DFT results

r²SCAN predicts that RbC3O3 (rubidium rhodizonate) (C2/m) has a theoretical density of 2.87 g/cc, an energy relative to competing phases of 264 meV/atom and a cohesive energy per atom of 5.58 eV/atom.
r²SCAN gives the (311) surface of CaHfIr2 (Fm-3m) an E_surf of 1.67 J m-2.
r²SCAN gives Nb3SnH (niobium tin hydride) (Ama2) an E_form of -0.30 eV/atom.
r²SCAN gives the (130) facet of Ti3RhN (titanium rhodium nitride) (Cmcm) (remark: on (130), with the saddle 0.81 eV below the gas) a dissociative adsorption barrier of gas-phase H2O (r2SCAN) of 0.00 eV.